DFT results

Calculations on a Zn atom (bonded to 5 O; 2.54 Å from the defect) at interstitial H (charge +1; as a hydroxyl; nearest metals Ga at 2.5 Å, Zn at 2.5 Å, Zn at 2.7 Å, Ga at 2.7 Å and Ga at 2.8 Å) in InGaZnO4 with an amorphous structure with HSE06 on r²SCAN geometries (remark: such values missed their lab check; a learned potential made the glass; includes a lasting rearrangement of the glass) yield a zinc-67 quadrupolar coupling C_Q of -12.3 MHz.